Simulation summary

We ran r²SCAN+rVV10 on the (001) facet of N2 Sn2 Th3 in C2/m, No. 12 and found that its surface formation energy is 1.06 J/m^2.
We ran DFT-r2SCAN on the (101) facet of As2 Co1 La1 in P4/nmm, No. 129 and found that its surface formation energy is 0.93 J/m^2.
We ran DFT-r2SCAN on the (116) facet of Ba1 Li2 Te2 in I4/mmm, No. 139 and found that its surface formation energy is 0.40 J/m^2.
We ran r²SCAN+rVV10 on the (110) facet of Cu1 K2 P1 in Cmcm, No. 63 and found that its surface formation energy is 0.50 J/m^2.
When the (10-11) facet of hexagonal K3Sb is calculated with DFT-r2SCAN, the surface formation energy is 0.25 J/m^2.
We ran DFT-r2SCAN on the (100) facet of Ag2 Ba1 S4 Si1 in I222, No. 23 (remark: perhaps lowered by a distortion) and found that its surface formation energy is 0.40 J/m^2.
When the (210) facet of Ir1 Zr4 in I4/m, No. 87 is calculated with DFT-r2SCAN, the surface formation energy is 1.74 J/m^2.
We ran DFT-r2SCAN on the (100) surface of FePd5As in P4/mmm and found that its surface formation energy is 1.48 J/m^2.
When the (0001) facet of Ca2 F1 N1 in R-3m, No. 166 is calculated with DFT-r2SCAN (remark: may be polar), the surface formation energy is 1.24 J/m^2.
We ran DFT-r2SCAN on the (102) facet of Ba1 Cd1 S2 in Pnma, No. 62 and found that its surface formation energy is 0.55 J/m^2.
We ran DFT-r2SCAN on the (110) facet of Li3 Pa1 Se4 in P2/c, No. 13 (remark: perhaps lowered by a distortion) and found that its surface formation energy is 0.39 J/m^2.
We ran r²SCAN+rVV10 on the (22-1) facet of K2 Pb2 Se3 in C2/c, No. 15 and found that its surface formation energy is 0.31 J/m^2.
We ran r²SCAN+rVV10 on the (100) facet of Bi1 F5 K2 in Pnma, No. 62 and found that its surface formation energy is 0.42 J/m^2.
When the (10-1) facet of Al1 As1 Ga2 Se3 in Cm, No. 8 is calculated with r²SCAN+rVV10, the surface formation energy is 0.67 J/m^2.
We ran r²SCAN+rVV10 on the (110) facet of As1 H1 O3 in P2_1/c, No. 14 and found that its surface formation energy is 0.17 J/m^2.
When the (0001) facet of Mg3 P2 in P-3m1, No. 164 is calculated with DFT-r2SCAN, the surface formation energy is 0.75 J/m^2.
When the (101) facet of Au1 In1 Te2 in I-42d, No. 122 is calculated with r²SCAN+rVV10, the surface formation energy is 0.43 J/m^2.
When the (001) facet of Ba3 In2 Pd1 in Pnma, No. 62 is calculated with DFT-r2SCAN, the surface formation energy is 0.45 J/m^2.
We ran DFT-r2SCAN on the (20-21) surface of CaZnOS in P63mc (remark: may be polar) and found that its surface formation energy is 0.83 J/m^2.
We ran DFT-r2SCAN on the (100) surface of Fe3Pd13 in P4/mmm and found that its surface formation energy is 1.81 J/m^2.
When the (100) facet of As3 Ca2 in P2/c, No. 13 is calculated with DFT-r2SCAN, the surface formation energy is 0.60 J/m^2.
We ran DFT-r2SCAN on the (001) facet of Ga1 O1 in Imm2, No. 44 (remark: may be polar) and found that its surface formation energy is 1.12 J/m^2.
We ran DFT-r2SCAN on the (10-17) surface of KInO2 in R-3m and found that its surface formation energy is 0.71 J/m^2.
When the (20-1) facet of Fe1 Ni5 in C2/m, No. 12 is calculated with DFT-r2SCAN, the surface formation energy is 2.18 J/m^2.